formula	system	method	remark	result
otherwise H-covered Si(001)-2×1, with its top two layers of Ge	reaction Cl* + H* → HCl(g) (recombinative desorption) at neighbouring atoms of two dimers in one row (Ge-Cl and Ge-H), 2.36 nm² slab cell	rev-vdW-DF2//r2SCAN+rVV10	r2SCAN+rVV10 missed its lab check on barriers; the saddle may be that of another motion	barrier height 1.69 eV; activation energy of the reverse reaction starting from the adsorbed products 0.02 eV; overall reaction barrier, maximum energy rise from any state to a subsequent state, including product desorption 1.99 eV
amorphous Si<sub>3</sub>N<sub>4</sub> bearing fluorine and NH in a rearranged geometry	one impact of a neutral 50 eV Ar atom, incident along the normal, on a line that passes 1.77 Å from H 0.7 Å above the top and 1.30 Å from N at the top, slab at 0 K	r2SCAN+rVV10 on r2SCAN geometries	not checked against measurements; a longer run might end differently; one trajectory, not a mean; a learned potential made the glass	lasting change in total energy on going from the undisturbed target and free incident particle to the relaxed target plus any departed particles at rest 6.62 eV
3C-SiC (F-43m) containing 3.0×10²¹ cm⁻³ of substitutional Bi_C (6.25% of the C sublattice)	periodically repeated neutral dopants, lattice constants fixed at the undoped r2SCAN values, no SOC	LAK on r2SCAN geometries	not checked against measurements; the valence band edge is ill-defined	doping-induced shift of the lowest VBM-derived level -0.721 eV; Bloch spectral weight of the lowest level of the split VBM 49 %; shift of the second-lowest VBM sublevel (doped − undoped) 0.921 eV; spectral weight of the second-lowest sublevel of the split valence band edge 44 %
4H-SiC	interstitial iron, at the lowest point of the migration energy curve	r2SCAN	a rival form or path lies close; not checked against measurements	relaxation volume (charge state +2, electron reservoir at the VBM) 5.5 Å^3; relaxation volume ΔV<sub>rel</sub> of the +2 charge state, Fermi energy at the conduction band edge 6.2 Å^3
dissociative ionization of gas-phase GeF<sub>2</sub>Br by electron impact to give GeF<sub>2</sub>⁺ + Br + 2e⁻	-	r2SCAN-D4//ωB97X-D3(BJ)	not checked against measurements	thermodynamic threshold energy at 0 K 12.72 eV
O vacancy close to the o-Hf<sub>0.5</sub>Zr<sub>0.5</sub>O<sub>2</sub>(100)/a-SiO<sub>2</sub> heterointerface	interface 1, depth 1.9 Å into a-SiO<sub>2</sub>, 2 silicon neighbors	HSE06	one site in one model; shallow levels aren't counted; the defect moves or rebonds away from this site; a nearby site is lower; a lower state of another sort isn't counted	stable charge q for E<sub>F</sub> at the VBM of orthorhombic Hf<sub>0.5</sub>Zr<sub>0.5</sub>O<sub>2</sub> 2 e; lowest-energy charge state with the Fermi level at the conduction-band minimum of orthorhombic Hf<sub>0.5</sub>Zr<sub>0.5</sub>O<sub>2</sub> 0.00 e
Cl/Pd(110) with 1.2 Cl atoms nm⁻² adsorbed on the originally clean surface	removal of one surface atom as Pd(g), lateral cell area of 0.86 nm²	rev-vdW-DF2//r2SCAN+rVV10	not checked against measurements; an upper bound; its electronic state is in doubt; r2SCAN+rVV10's magnetism here may be an artefact	removal energy at the easiest site found, with any ligands taken from the surface 4.24 eV
gaseous MoCl5(NHMe2)⁻	triplet, anion of: pentachloro(dimethylamine)molybdenum	B2GP-PLYP-D3(BJ)//ωB97X-D3(BJ)	the singlet is spin-contaminated, so the true gap is probably about twice this	singlet–triplet splitting ΔE<sub>ST</sub> (singlet minus triplet, no ZPE) 0.37 eV